Simulation summary

Heusler Rh2ZrSn (Fm-3m), (211) surface; r²SCAN; work function φ 4.0 eV
CsCl-type MgPd(110) surface; r²SCAN; work function φ 4.1 eV
BaPd (P63/mmc), (11-20) surface; GGA-PBE; work function φ 2.4 eV
LaIr(100) surface (Pm-3m); GGA-PBE; work function φ 4.0 eV